{"compound": "the first intermediate in the aqueous oxidation of the Si-Si bond of Si(OSiH3)(SiH3)2-SiH3 (a cluster model of silicon under its native oxide) by HO2⁻", "system": "3 further explicit waters, etchant at 1 mol/L, multistep oxidation; at this point: with the bond whole", "method": "B3LYP-D4/C-PCM", "Si–Si_LG distance (LG: leaving group) [angstrom]": 2.344}